Simulation summary

r²SCAN+D4 gives LiCuSbO4 (space group P2/c) a net magnetization of 0.00 μB/atom.

r2SCAN predicts that Cs2AgV2O7 (space group Imm2) has a net magnetization of 0.00 μB/atom.

HSE06 gives tetragonal Na₂PtH₃ (space group P4/mmm) a net magnetization of 0.00 μB/atom.

r²SCAN+rVV10 gives hexagonal CsKV₂Cl₆ (space group P6̄m2) a net magnetization of 0.00 μB/atom.